{"formula": "ZrO2", "sg": "P42/nmc", "case": "interstitial B", "xc": "DFT-r2SCAN", "distance from the B atom to its nearest neighbour, O (charge +3) [Å]": 1.48}
{"formula": "Al(CH3)Cl2(ads) on Mo(111)", "xc": "r2SCAN+rVV10//rev-vdW-DF2", "remark": "the same calculation in rev-vdW-DF2 missed its lab check", "adsorption energy (negative if bound) [eV]": -4.02, "formation energy (against Al(s), CH4(g), HCl(g) and H2(g)) [eV]": -5.57}
{"formula": "gaseous CH3CCl3", "case": "name: 1,1,1-trichloroethane", "xc": "B2GP-PLYP-D3(BJ)//ωB97X-D3(BJ)", "vertical ionization energy [eV]": 11.02}
{"formula": "NH3 adsorbed on Ir(111), with a quarter layer of O in fcc hollows (2×2)", "case": "coverage 0.98 per nm², intact", "xc": "r2SCAN+rVV10", "shortest bond from adsorbate N to surface Ir [Å]": 2.13, "largest change in N-H bond length on adsorption [Å]": 0.005}
{"formula": "cyclo[CH(SiI2)CHCHCHCH] adsorbed on Si-terminated Mo3Si(110)", "xc": "rev-vdW-DF2", "remark": "this method missed its lab check", "formation energy (against HI(g), SiH4(g), CH4(g) and H2(g)) [eV]": 1.86}
{"formula": "amorphous InGaZnO4 (cooled at 270 K/ps)", "case": "In atom (bonded to 4 O; 2.84 Å from the defect) at an O vacancy holding two H (charge +2; as one H on metal and a hydroxyl; the missing O was bonded to 2 Ga and 1 Zn; nearest metals Ga at 1.8 Å, Zn at 1.9 Å, Ga at 2.4 Å, In at 2.8 Å and Zn at 3.6 Å)", "xc": "HSE06 on r2SCAN geometries", "remark": "such values missed their lab check, which had only other elements; a learned potential made the glass; includes a lasting rearrangement of the glass", "quadrupole coupling C_Q of ¹¹⁵In [MHz]": 212}
{"formula": "O in place of one Si atom in the top plane of the Si-terminated MnP-type RhSi(011) surface", "case": "axes b < a < c, O relaxes off the site", "xc": "BEEF-vdW on rescaled rev-vdW-DF2 geometries", "remark": "the same calculation in rev-vdW-DF2 missed its lab check on pure metals", "substitution energy (O taken from gaseous H2O minus H2, Si returned to solid Si) [eV]": 2.11, "segregation energy (from the like site 4.2 Å deep, negative if this site is favored) [eV]": -1.61}
{"formula": "C", "sg": "Fd-3m", "case": "O on C's site, neutral, 2 unpaired electrons, 1e20 defects/cm³", "xc": "r2SCAN + T-matrix and Boltzmann transport", "remark": "this method missed its lab check; leaves out scattering by the defect's spin or reorientation", "lattice thermal conductivity at 300 K (with only the defect's mass change) [W/(m K)]": 1990, "lattice thermal conductivity at 300 K (with only the defect's force-constant change) [W/(m K)]": 830}
{"formula": "silicon-I", "case": "hydrogen–oxygen complex (H(i)–O(i)), charge +1, Cs symmetry, atom: the defect's O, with 2 Si as neighbours", "xc": "DFT-r2SCAN", "single-atom (Einstein) wavenumber (stiffest axis, with all other atoms held) [cm-1]": 943, "single-atom (Einstein) wavenumber (middle axis, with all other atoms held) [cm-1]": 368, "single-atom (Einstein) wavenumber (softest axis, with all other atoms held) [cm-1]": 191}
{"formula": "the reaction iPr-amd* → CH3CH(CH3)NC(CH3)NC(CH3)CH3* + H* on Cu(111)", "case": "iPr-amd: N,N'-diisopropylacetamidinate", "xc": "rev-vdW-DF2", "remark": "this method missed its lab check", "activation barrier from the adsorbed reactant [eV]": 1.07}
{"formula": "OSG (SiCOH) with a Si-CH2-Si to Si-O-Si ratio of 1:3 (Si32C16O48H32 cell)", "case": "reaction Si-O + NH3 → Si-NH2 + H-O of one molecule with one Si-O bond, at one 1.62 Å bond picked as typical, with the attacked Si bonded to 4 O, and the leaving O to 2 Si at an angle of 144° to the bond", "xc": "r2SCAN+rVV10", "remark": "the glass is a bond-switching model", "zero-point correction to the energy of the molecule beside the bond before it reacts (relative to the free gas and the empty glass) [eV]": 0.06, "zero-point correction to the transition-state energy (relative to the free gas and the empty glass) [eV]": 0.04, "zero-point correction to the reaction energy (from the free gas and the empty glass) [eV]": 0.09}
{"formula": "reaction Ru(cyclo[C(CH2CH2)CHCHCHCH])(dmpd)* → Ru(dmpd)* + cyclo[C(CH2CH2)CHCHCHCH]* on Ru(10-11)", "case": "dmpd: 2,4-dimethylpentadienyl", "xc": "r2SCAN+rVV10//rev-vdW-DF2", "remark": "this method puts whole depositions too far uphill", "reaction energy (each species adsorbed separately) [eV]": -0.28}
{"formula": "hydroxylated monoclinic HfO2 (-111) facet with 2.3 terminal OH and 2.3 μ-OH groups per nm²", "case": "C atom (bonded to 3 H and O; one of 3 alike) of intact adsorbed SiPh(OMe)3, coverage 0.76 per nm²", "xc": "r2SCAN+rVV10", "bond length C-H [Å]": 1.09, "bond length C-O [Å]": 1.44, "height above the adsorbate-free surface's top heavy atom [Å]": 1.2}
{"formula": "cubic magnesium oxide", "sg": "Fm-3m", "case": "O PKA, bonded to 6 Mg, 184-atom cell at 0 K, kicked about 3° off [111], 53° from pointing at a bonded neighbour, on a line that passes 0.2 Å from the Mg atom 3.6 Å ahead, one trajectory after a recoil of 67.5 eV", "xc": "r2SCAN molecular dynamics", "time of the highest potential energy [fs]": 52.7, "distance of the struck atom from its site (at the highest potential energy) [Å]": 2.70, "closest Mg-Mg approach in the cell [Å]": 1.65, "closest Mg-O approach in the cell [Å]": 1.02, "closest O-O approach in the cell [Å]": 1.20}
{"formula": "aqueous GeCl3-OGeH3 + HCl reaction (Ge–O cleavage, GeO2 cluster model)", "case": "3 further explicit waters, etchant at 1 mol/L, its parts already together, associative path", "xc": "LC-ωPBE-D3(BJ)/SMD//B3LYP-D4", "remark": "this method missed its lab check", "Gibbs energy of the reactant complex relative to the separated reactants (25 °C) [kJ/mol]": 27.5, "Gibbs energy of the first transition state relative to the separated reactants (Ge-Cl forms, 25 °C) [kJ/mol]": 45.6, "Gibbs energy of the first intermediate relative to the separated reactants (adduct, 25 °C) [kJ/mol]": 40.3, "Gibbs energy of the second transition state relative to the separated reactants (H transfer, 25 °C) [kJ/mol]": 44.6, "Gibbs energy of the second intermediate relative to the separated reactants (adduct, 25 °C) [kJ/mol]": 44.1, "Gibbs energy of the third transition state relative to the separated reactants (Ge-O breaks, 25 °C) [kJ/mol]": 55.8}
{"formula": "amorphous GaZnO_x (Ga/Zn = 1/2)", "case": "Zn atom (neighbours O at 1.94, 1.99 and 2.01 Å; H at 1.69 Å; nearest metal Zn at 2.59 Å; 1.69 Å from the defect) at interstitial H (charge -1; as H on metal; nearest metals Zn at 1.7 Å, Zn at 1.7 Å, Zn at 2.6 Å, Ga at 2.6 Å and Zn at 3.4 Å)", "xc": "DFT-r2SCAN", "remark": "such values missed their lab check; a learned potential made the glass; usually not the lowest form at this charge; the sign means little, as η is near 1", "quadrupole coupling C_Q of ⁶⁷Zn [MHz]": 16.8, "field-gradient asymmetry η": 0.94}